First-principles data

SrPt2CuSi2 (P-3m1), (10-10) surface, 7.2 Å film
functional: r2SCAN
density of states within about 0.2 eV of the Fermi level: 0.481 states/eV per atom